Task: estimate the r2SCAN result for an O atom (bonded to 1 In and 2 Ga; 3.44 Å from the defect) at interstitial H (charge +1; as a hydroxyl; nearest metals Ga at 2.4 Å, Ga at 2.5 Å, In at 2.5 Å, Ga at 2.6 Å and In at 2.8 Å) in amorphous indium-gallium oxide (1:2 In:Ga) (remark: such values missed their lab check; a learned potential made the glass).
Answer: ¹⁷O quadrupolar coupling constant C_Q -4.96 MHz and EFG tensor asymmetry 0.77

Q: What does r2SCAN give for an O atom (bonded to 3 In and 1 Zn; 2.41 Å from the defect) at an O vacancy with one H 2.3 Å away (charge -1; as H on metal; the missing O was bonded to 3 In; the metals nearest to the vacant site are In at 1.5 Å, In at 1.9 Å, In at 2.3 Å, In at 3.1 Å and In at 3.5 Å) in amorphous In-Ga-Zn oxide (In:Ga:Zn = 10:1:1) (remark: such values missed their lab check; a learned potential made the glass; it may ionize in a larger cell; metals trap two of the electrons, and in HSE06 such forms are almost never as stable as charge +1)?
A: The ¹⁷O quadrupolar coupling constant C_Q is -1.59 MHz and the EFG tensor asymmetry is 0.45.

Q: What does LAK on r²SCAN geometries give for an O atom (bonded to 2 In and 2 Ga; 3.88 Å from the defect) at interstitial H (charge +1; as a hydroxyl; nearest metals Ga at 2.4 Å, In at 2.5 Å, In at 2.8 Å, In at 2.9 Å and In at 3.0 Å) in amorphous phase of In-Ga-Zn-O with 3:2:1 cation stoichiometry (remark: such values missed their lab check; a learned potential made the glass)?
A: The ¹⁷O quadrupolar coupling constant C_Q is 1.92 MHz.

Q: What does HSE06 on r²SCAN geometries give for an O atom (bonded to 3 Ga; 3.72 Å from the defect) at an O vacancy (charge 0; the missing O was bonded to 3 Ga; nearest metals Ga at 1.4 Å, Ga at 1.5 Å, Ga at 2.3 Å, Ga at 3.3 Å and Ga at 3.3 Å) in amorphous-phase Ga2O3 (remark: such values missed their lab check; a learned potential made the glass)?
A: The ¹⁷O quadrupolar coupling constant C_Q is 7.02 MHz.

Q: What does r2SCAN give for an O atom (bonded to 4 Zn; 3.08 Å from the defect) at interstitial H (charge +1; as a hydroxyl; nearest metals Zn at 2.4 Å, Zn at 2.5 Å, In at 2.6 Å, In at 2.9 Å and Zn at 2.9 Å) in amorphous indium-zinc oxide (1:3 In:Zn) (remark: such values missed their lab check; a learned potential made the glass; includes a lasting rearrangement of the glass; the sign means little, as η is near 1)?
A: The ¹⁷O quadrupolar coupling constant C_Q is 1.51 MHz and the EFG tensor asymmetry is 0.94.

Q: What does HSE06 on r²SCAN geometries give for an O atom (bonded to 3 In and 1 Ga; 3.54 Å from the defect) at an O vacancy holding one H (charge -1; as H on metal; the missing O was bonded to 3 In and 1 Ga; nearest metals Ga at 1.5 Å, In at 2.4 Å, In at 2.4 Å, In at 2.5 Å and Ga at 3.6 Å) in amorphous indium-gallium oxide (1:1 In:Ga) (remark: such values missed their lab check; a learned potential made the glass; it may ionize in a larger cell; metals trap two of the electrons, and in HSE06 such forms are almost never as stable as charge +1)?
A: The ¹⁷O quadrupolar coupling constant C_Q is -1.82 MHz.

Task: estimate the LAK on r²SCAN geometries result for an O atom (bonded to 1 In, 1 Ga and 1 Zn; 3.39 Å from the defect) at an O vacancy holding one H (charge +1; as H on metal; the missing O was bonded to 3 Ga; nearest metals Ga at 1.8 Å, Ga at 2.0 Å, Ga at 2.5 Å, Ga at 3.4 Å and In at 3.6 Å) in amorphous phase of In-Ga-Zn-O with 1:4:1 cation stoichiometry (remark: such values missed their lab check; a learned potential made the glass).
Answer: ¹⁷O quadrupolar coupling constant C_Q 5.04 MHz

Q: What does LAK on r²SCAN geometries give for an O atom (bonded to 2 Ga and 1 Zn; 1.76 Å from the defect) at interstitial H (charge +1; as a hydroxyl; nearest metals Ga at 2.4 Å, Ga at 2.8 Å, Ga at 2.8 Å, Zn at 2.8 Å and Ga at 2.9 Å) in amorphous phase of In-Ga-Zn-O with 1:2:1 cation stoichiometry (remark: such values missed their lab check; a learned potential made the glass; includes a lasting rearrangement of the glass; the sign means little, as η is near 1)?
A: The ¹⁷O quadrupolar coupling constant C_Q is 3.59 MHz.

Q: What does r2SCAN give for an O atom (bonded to 2 In and 2 Ga; 3.18 Å from the defect) at interstitial H (charge +1; as a hydroxyl; nearest metals Ga at 2.4 Å, Ga at 2.4 Å, Ga at 2.4 Å, In at 2.8 Å and In at 2.9 Å) in amorphous In-Ga oxide (In:Ga = 2:1) (remark: such values missed their lab check; a learned potential made the glass)?
A: The ¹⁷O quadrupolar coupling constant C_Q is 1.58 MHz and the EFG tensor asymmetry is 0.49.

Q: What does LAK on r²SCAN geometries give for an O atom (bonded to 2 In and 1 Ga; 2.94 Å from the defect) at an O vacancy holding one H (charge -1; as H on metal; the missing O was bonded to 1 In and 2 Ga; nearest metals Ga at 1.7 Å, In at 1.8 Å, Ga at 2.1 Å, Ga at 3.0 Å and Ga at 3.5 Å) in amorphous phase of In-Ga-Zn-O with 2:3:1 cation stoichiometry (remark: such values missed their lab check; a learned potential made the glass; the structure isn't a minimum in HSE06; metals trap two of the electrons, and in HSE06 such forms are almost never as stable as charge +1; includes a lasting rearrangement of the glass)?
A: The ¹⁷O quadrupolar coupling constant C_Q is 5.19 MHz.

Task: estimate the LAK on r²SCAN geometries result for an O atom (bonded to 2 In and 1 Zn; 3.26 Å from the defect) at an O vacancy (charge 0; the missing O was bonded to 3 In; nearest metals In at 1.9 Å, In at 2.0 Å, In at 2.6 Å, Ga at 2.7 Å and Ga at 3.2 Å) in amorphous phase of In-Ga-Zn-O with 2:1:3 cation stoichiometry (remark: such values missed their lab check; a learned potential made the glass).
Answer: ¹⁷O quadrupolar coupling constant C_Q 2.81 MHz

Q: What does LAK on r²SCAN geometries give for an O atom (bonded to 1 In, 1 Ga and 2 Zn; 3.62 Å from the defect) at interstitial H (charge +1; as a hydroxyl; nearest metals Ga at 2.4 Å, Ga at 2.5 Å, Zn at 2.6 Å, Zn at 2.7 Å and Ga at 2.9 Å) in amorphous phase of In-Ga-Zn-O with 1:3:6 cation stoichiometry (remark: such values missed their lab check; a learned potential made the glass)?
A: The ¹⁷O quadrupolar coupling constant C_Q is 2.78 MHz.